DFT results

DFT-HSE06 predicts that a neutral Ga-on-Ca antisite in CaPt2Ga2 in P4/nmm (30-atom cell) has a density of states within about 0.4 eV of the Fermi level of 0.307 states/eV per atom.

DFT-r2SCAN predicts that a neutral cobalt vacancy in CoFe₂Ge in P4/mmm (32-atom supercell) has a density of states within about 0.4 eV of the Fermi level of 0.626 states/eV per atom, a spin polarisation near the Fermi level of -38.75 %, a net spin moment of the cell of 55.99 μB and a largest spin moment on one atom of 2.894 μB.

DFT-PBEsol predicts that CoCu₈ in I4/mmm has a density of states within about 0.4 eV of the Fermi level of 0.666 states/eV per atom, a spin polarisation near the Fermi level of -49.51 % and a largest spin moment on one atom of 1.103 μB.

BEEF-vdW predicts that Ti2Ta2Co4Al5Ni3 in Cm has a density of states within about 0.4 eV of the Fermi level of 0.779 states/eV per atom.

DFT-r2SCAN gives a neutral titanium-on-vanadium antisite defect (next to 4 Ir and 4 V) in IrTiV₂ in F-43m (32-atom supercell) a density of states within about 0.4 eV of the Fermi level of 0.883 states/eV per atom.

SG4 gives CW₂ in P-31m a density of states within about 0.4 eV of the Fermi level of 0.551 states/eV per atom.

DFT-r2SCAN predicts that V substituting for Sr in infinite-layer SrCuO2 in P4/mmm (1 in 8) has a density of states within about 0.4 eV of the Fermi level of 0.219 states/eV per atom, a spin polarisation near the Fermi level of 21.74 %, a net spin moment of the cell of 1.86 μB and a largest spin moment on one atom of 1.737 μB.

DFT-r2SCAN gives Eu substituting for Sr in Sr2AgCu3Sb4 in C222 (1 in 6) a density of states within about 0.4 eV of the Fermi level of 0.449 states/eV per atom, a spin polarisation near the Fermi level of 36.56 %, a net spin moment of the cell of 6.787 μB and a largest spin moment on one atom of 6.509 μB.

DFT-HSE06 gives magnesium incorporated on the tin sublattice in Pt₂Sn₂Zn₃ in P6₃/mmc (site fraction 1/12) a density of states within about 0.4 eV of the Fermi level of 0.251 states/eV per atom.

DFT-HSE06 gives arsenic incorporated on the silicon sublattice in Pd₂Si in Fm-3m (site fraction 1/8) a density of states within about 0.4 eV of the Fermi level of 0.422 states/eV per atom.

optB88-vdW predicts that Pd₃Pt₃Ti₂ in P6₃/mmc has a density of states within about 0.4 eV of the Fermi level of 0.443 states/eV per atom.

OFR2 predicts that a neutral Au interstitial in Sr2Au3Zn4Al in P-4m2 (30-atom cell) has a density of states within about 0.4 eV of the Fermi level of 0.430 states/eV per atom.

WC predicts that B2 CoAl in Pm-3m has a density of states within about 0.4 eV of the Fermi level of 0.513 states/eV per atom.

DFT-PBEsol predicts that bismuth incorporated on the silicon sublattice (site 1 of 3) in Ni₂PtSi₃ in R3m (site fraction 1/12) has a density of states within about 0.4 eV of the Fermi level of 0.407 states/eV per atom.

GFN1-xTB (tight binding) gives a neutral sulfur vacancy (site 1 of 8) in a sheet of Nb₂PtS₈Sn (36-atom supercell) a density of states within about 0.4 eV of the Fermi level of 0.485 states/eV per atom.

r2SCAN+D3(BJ) gives a neutral La interstitial in CaLa2Zn in P4/mmm (32-atom cell) a density of states within about 0.4 eV of the Fermi level of 1.068 states/eV per atom.

r2SCAN+SOC predicts that AgCu₈Se₆ in R-3 has a density of states within about 0.4 eV of the Fermi level of 0.544 states/eV per atom.

DFT-r2SCAN predicts that Nb₅Se₄ in I4/m (remark: doubtful: the average over energy may be far from the value at the Fermi level itself, and can even change the other way) has a density of states within about 0.4 eV of the Fermi level of 0.529 states/eV per atom.

DFT-r2SCAN predicts that Ba substituting for Sr in Sr2Rh3Sn in R-3m (1 in 8) has a density of states within about 0.4 eV of the Fermi level of 0.559 states/eV per atom.

DFT-r2SCAN gives a neutral oxygen vacancy in Al₂La₆O in Fm-3m (36-atom supercell) a density of states within about 0.4 eV of the Fermi level of 0.973 states/eV per atom.

DFT-PBEsol gives a neutral Ta vacancy (site 2 of 5) in Ta14WMo in P4/mmm (32-atom cell) a density of states within about 0.4 eV of the Fermi level of 1.149 states/eV per atom.

DFT-r2SCAN predicts that gold incorporated on the platinum sublattice (site 2 of 4) in Fe₃MnNi₈Pt₄ in Pmm2 (Au doping level: 25%) has a density of states within about 0.4 eV of the Fermi level of 0.602 states/eV per atom, a spin polarisation near the Fermi level of -51.05 %, a net spin moment of the cell of 20.87 μB and a largest spin moment on one atom of 3.807 μB.

DFT-HSE06 predicts that chlorine incorporated on the sulfur sublattice in AgCu₂S₄Ti in I-42m (site fraction 1/16) has a density of states within about 0.4 eV of the Fermi level of 0.473 states/eV per atom.

HSE12s predicts that tantalum incorporated on the niobium sublattice in CrMo₂N₄Nb in P3m1 (site fraction 1/4) (remark: doubtful: the cells may differ in a second way, such as a distortion that only some of them made, so their differences needn't come from the stated change) has a density of states within about 0.4 eV of the Fermi level of 0.341 states/eV per atom.